{"formula": "OH-terminated amorphous Al2O3 (7.2 OH nm⁻²)", "case": "F atom (in a molecule with no bond to the surface; bonded to S; F-S 1.55 Å; one of 2 alike) of intact adsorbed SF4, at a coverage of 0.90/nm²", "xc": "r2SCAN ΔSCF on r2SCAN+rVV10 geometries", "remark": "not checked against measurements; one small patch, and a learned potential made the glass; the surface is metastable, as it has a lower form; partly dissociated, with a bond stretched by over 18%; at best metastable, as a reacted form is lower", "initial-state part of the F 1s shift (relative to F bonded to S in gaseous SF4, 1.56 Å from its heavy neighbour) [eV]": 0.93}
{"formula": "hydroxylated monoclinic HfO2(-111), with 2.3 terminal OH and 2.3 bridging OH per nm²", "case": "F atom (bonded to S; one of 5 alike) of intact adsorbed SF6, coverage 0.76 per nm²", "xc": "r2SCAN ΔSCF on r2SCAN+rVV10 geometries", "remark": "not checked against measurements", "initial-state part of the F 1s shift (relative to F bonded to S in gaseous SF6) [eV]": 0.38}